Y-Zr-Zn compound YZr2Zn [P4mm], (110) slab, 7.0 Å thick film by PBEsol => surface energy 1.35 J/m²
LaTl5Te4 (lanthanum thallium telluride) [C2/m], (100) slab, 9.9 Å thick film by HSE06 => surface energy 0.06 J/m²
Fe-Pt-Ni compound Fe2Pt2Ni3 [C2/m], (100) slab, 8.1 Å thick film by PBEsol => surface energy 2.60 J/m²
InGa4Sb5 (indium gallium antimonide) [Imm2], (100) slab, 8.8 Å thick film by HSE06 => surface energy 0.49 J/m²